Calculated properties

According to MACE-MPA-0 (machine-learned potential), SrCaSn3O8 (#8) has a polycrystalline transverse sound velocity of 2.868 km/s and a Debye temperature (elastic) of 388.3 K.